Within HSE06, Sn2InSbTe5 (P21) is found to have a calculated largest eigenvalue gap in the neighborhood of the Fermi level of 1.065 eV and a calculated energy separation between the highest filled and lowest empty states of 1.065 eV.
Selenium incorporated on the tellurium sublattice (SeTe) in orthorhombic MgCdSTe (Pmm2, #25) (1 in 8) was studied in CAM-B3LYP, where its calculated largest eigenvalue gap in the neighborhood of the Fermi level equals 4.584 eV and its calculated energy separation between the highest filled and lowest empty states equals 4.584 eV.